Computed values

| Crystal | Space group | Functional | Bulk elastic modulus [GPa] |
|---|---|---|---|
| CsSnF3 | Pnma | r2SCAN | 17 |